Calculated properties

1. Ge2HfZrO6 (Pm, no. 6): LAK (remark: doubtful: it includes the strain energy of another functional's geometry) energy of formation -2.74 eV/atom
2. LiFe2B2 (I4/mmm): DFT (LDA) net moment 0.00 μB/atom